Calculated properties

| Compound | Space group | Functional | Bandgap calculated with spin–orbit coupling (SOC) [eV] |
|---|---|---|---|
| LaIr2Al3 | Cmcm | r2SCAN | 0.00 |
| BaMg3Sn2 | C2/m | HSE06 | 0.00 |
| rhombohedral Ir3Sn4 | R-3m | r2SCAN | 0.00 |
| tetragonal SbVW | I4/mmm | r²SCAN+rVV10 | 0.00 |
| monoclinic Fe2Pt4Rh3 | C2/m | r2SCAN | 0.00 |
| monoclinic AuCoSc4 | C2/c | r2SCAN | 0.00 |
| rhombohedral BiSSc2 | R-3m | r2SCAN | 0.00 |
| orthorhombic Ba2N2Sn | Cmce | HSE06 | 0.00 |
| orthorhombic Fe4Ge2Hf3Si2 | Immm | r2SCAN | 0.00 |
| monoclinic Au2Ba2Ga | C2/m | r2SCAN | 0.00 |
| triclinic Bi4CoFe3O12 | P1 | HSE06 | 2.90 |
| hexagonal Au5Sb | P-62m | HSE06 | 0.00 |
| Ca2Rh3IrSn4 | P-4m2 | r2SCAN | 0.00 |
| rhombohedral Pd2Te3 | R-3c | r²SCAN+rVV10 | 0.00 |
| orthorhombic Ba2GaS5Sn | Cmc21 | HSE06 | 0.00 |
| tetragonal CuIn2MnTe4 | I-42m | r²SCAN+rVV10 | 0.00 |